DFT results

CaF6LiMn [C2/c, #15]; r²SCAN+U shifted to the HSE06 gap; refractive index at long wavelengths: 1.48; electronic permittivity: 2.19; refractive index at 589 nm: 1.49; birefringence at long wavelengths: 0.055; birefringence at 589 nm: 0.058; Abbe number: 56
BaMo(BO3)2 [P-1]; r²SCAN+U; shear modulus: 36.5 GPa; Young's modulus: 98.0 GPa; Poisson ratio: 0.34; density: 4.58 g/cm³; hydrostatic bulk modulus: 87.3 GPa; universal anisotropy index: 4.3
Pt4ScSi2Zr [Amm2, #38]; DFT-r2SCAN; mean Bader basin volume (Sc): 10.2 Å³; mean Bader basin volume (Zr): 12.9 Å³; mean Bader basin volume (Pt): 20.9 Å³; mean Bader basin volume (Si): 10.5 Å³
BiScSe3 [P2_1/m, #11]; r²SCAN shifted to the HSE06 gap+SOC; refractive index at long wavelengths: 3.32; electronic permittivity: 11.0; refractive index at 589 nm: 3.86; birefringence at long wavelengths: 0.267; birefringence at 589 nm: 0.695; onset of direct absorption at 1 per μm: 1.39 eV
CrNi6Pt2 [C2/m]; DFT-r2SCAN; electrons per atom (filled shells, Cr 3d): 5.1; band centre from the Fermi level (filled shells, Cr 3d): -2.03 eV; electrons per atom (filled shells, Ni 3d): 8.8; band centre from the Fermi level (filled shells, Ni 3d): -2.09 eV; electrons per atom (filled shells, Pt 5d): 9.0; band centre from the Fermi level (filled shells, Pt 5d): -3.98 eV
La2RhSe [Cmcm]; r²SCAN+rVV10; colour CIELAB (L*): 71; colour CIELAB (a*): 1; colour CIELAB (b*): 4; colour CIELAB (C*): 4
Sr2Sb2S5 [Ima2]; r²SCAN+rVV10; mean Bader basin volume (Sr): 20.2 Å³; mean Bader basin volume (Sb): 23.7 Å³; mean Bader basin volume (S): 32.1 Å³
B2C2La [I4/mcm, #140]; DFT-r2SCAN; wavelength (dip in reflectance): 530 nm; reflectance (dip in reflectance): 25 %
Ba5Sn2Sb6 [Pbam]; r²SCAN+rVV10; mean Bader charge (Ba): 1.31 e; mean Bader charge (Sn): 0.21 e; mean Bader charge (Sb): -1.16 e
La3Mg4Sr [Pmmm, #47]; DFT-r2SCAN; absorption of a small sphere in water (400 to 700 nm): 24 μm²/μm³; absorption of a small sphere in water (700 to 1350 nm): 5.9 μm²/μm³
Ca6PdO8 [Fm-3m]; r²SCAN+SOC; valence spin splitting: 0.00 meV; valence spin splitting coefficient α: 0.00 eV Å; conduction spin splitting: 0.00 meV; conduction spin splitting coefficient α: 0.00 eV Å
AgHoSe2 [P2_12_12_1, #19]; r²SCAN shifted to the HSE06 gap (remark: 4f levels left out); computed onset above band gap: 0.65 eV; onset of direct absorption at 10 per μm: 3.00 eV; direct absorption at 589 nm: 0.051 per μm; efficiency of an ideal solar cell 0.5 μm thick by direct absorption: 9.5 %
NaVO2(IO3)2·H2O [P2_1, #4]; r²SCAN+rVV10; nearest neighbours (H–O): 0.98 Å; nearest neighbours (V–O): 1.61 Å; nearest neighbours (I–O): 1.79 Å; nearest neighbours (Na–O): 2.34 Å
Y3FeGa3Sn2 [P-62m]; DFT-r2SCAN; volume: 21.7 Å³ per atom
Cl6IrNaRb2 [P-3m1, #164]; r²SCAN+rVV10; cohesive energy with spin-orbit coupling: 3.43 eV/atom
AuCaLaSn [F-43m, #216]; DFT-r2SCAN; states at the Fermi level: 0.14 per eV per atom